First-principles data

Calculations on rock salt LaO (100) with r²SCAN+rVV10 yield a WF of 2.67 eV.
Calculations on Sb2Se2S in R-3m with r²SCAN+rVV10 yield a theoretical difference between the minimum direct gap and the fundamental band gap of the freestanding monolayer of 0.20 eV, an isolated-layer ionization energy IE (work function if metallic) of 5.58 eV, a ΔE_vac across an isolated layer of 0.00 eV, a theoretical ΔEg (free-standing 1L − bulk) of 0.67 eV and a total magnetic moment per area of an isolated single layer of 0 μB per nm².
With DFT-PBE, we obtain for CsScRh5As2 (001) in P4/mmm a surface energy γ of 0.23 J/m2.
Calculations on CaUSi in P4/nmm with DFT-r2SCAN yield a heat of formation of -0.31 eV atom⁻¹.
With DFT-r2SCAN, we obtain for CaYPd6 in Pmma a total magnetic moment per atom of 0.00 μB/atom.
Calculations on NaCaBiCl6 in P312 with r²SCAN+rVV10, averaged at 300 K yield an average hole effective mass of 1.17 m_e.
Calculations on Hg4OF6 in P-43m with DFT-r2SCAN yield a heat of formation of -1.26 eV atom⁻¹.
Calculations on the (100) surface of CdSe in Fm-3m with DFT-PBE yield an IP of 5.12 eV. Measurements on CdSe (P63mc) find an ionisation energy of 6.65 eV.
With r²SCAN+rVV10, we obtain for PbV2O7 in R-3 an average volume per atom of 17.0 Å³ per atom.
Calculations on the (20-1) surface of Ce(NH2)N in P21 with r²SCAN+rVV10 yield an IP of 4.73 eV.
With r²SCAN+D4, we obtain for YOI in P4/nmm a mass density of 5.36 g/cc and an energy relative to competing phases of -113 meV per atom.
Calculations on GaP–GaAs alloy (24% GaAs) doped with Be to 10^17.25 cm⁻³, grown at 800 °C, anion share 0.4 and a hydrogen partial pressure of 10^−1 bar, with a post-growth anneal at 550 °C with HSE (33% exact exchange) defect energies in mass action (remark: in holes, at the solubility limit) yield a log10 of the doping limit in cm⁻³ of 19.10.
Calculations on Pr3Al4Si6 in P-3m1 with DFT-r2SCAN yield a heat of formation of -0.49 eV atom⁻¹.
With RPBE, we obtain for NdPtSi (112) in I41md a RPBE energy barrier for N2 dissociation from the molecularly adsorbed state of 1.80 eV, a RPBE activation energy for N2 dissociation from the gas phase of 1.68 eV, an E_ads(dissociated N2, adjacent fragments, RPBE) of 0.72 eV, a transition-state energy ETS for dissociative adsorption of N2 with the RPBE functional of 1.68 eV and a DFT-RPBE adsorption energy Ead of molecularly adsorbed N2 of -0.13 eV.
Calculations on Li2Ba3P2 in R-3m with DFT-r2SCAN yield an average volume per atom of 32.2 Å³ per atom.
With VASP (PBEsol), we obtain for AlAs with 39% GaAs, doped with 10^18.5 cm⁻³ Be, grown at 800 °C with anion share 0.5 a log10 of the p-type carrier density in 1/cm³ of 18.34, a log₁₀ solid solubility (cm⁻³) of 20.16 and a supersaturation Δμ of -0.639 eV.
With DFT-PBE, we obtain for MgPt6Ag in Fm-3m a total magnetic moment per atom of 0.00 μB/atom.
Calculations on zinc-doped GaSb with a dopant concentration of 10^19.95 cm⁻³, grown at 700 °C and anion share 0.65 with our DFT code (r²SCAN) yield a log10 of the p-type carrier density in 1/cm³ of 19.95, an acceptor level EA of 0.0106 eV, a log10 of the compensating charge concentration in cm⁻³ of 14.23 and a supersaturation Δμ of -0.597 eV.
Calculations on IrGaSn (111) in F-43m with PET-MAD yield an ETS for H2O dissociation (relaxed and evaluated with an ML potential) of 0.20 eV, an adsorption energy of intact H2O from a machine-learned potential, with geometries optimized by the same potential of -0.26 eV and a MLIP energy of adjacent coadsorbed H2O fragments (MLIP-relaxed structures) of -0.63 eV.
Calculations on ZrTa3C4 in C2/m with DFT-r2SCAN yield a total magnetic moment per atom of 0.00 μB/atom.
With r²SCAN+rVV10, we obtain for Tl2CuScCl6 in R3 an average volume per atom of 25.2 Å³ per atom.
Calculations on MgCo2O4 in Fd-3m with DFT-r2SCAN yield a total magnetic moment per atom of 0.00 μB/atom.
With DFT-HSE06, we obtain for Be(OH)2 in Cmc21 a theoretical smallest direct gap of 6.22 eV.
With DFT-r2SCAN, we obtain for Si: the Si(001) surface with 2 N, 1 O and 1 H added, and 1 Si removed, structure 98a5ab a ΔE vs. initial structure of -0.09 eV.